CdZn7Te8 [Cm], In substituting for Zn (site 6 of 7), 1 in 21 | r²SCAN | unit-cell parameter a 7.599 angstrom | unit cell dimension b 4.387 angstrom | c lattice constant 28.78 angstrom | avg. dopant–NN distance (4 neighbors) 2.898 angstrom | relative variation of the volume per atom 1.753 %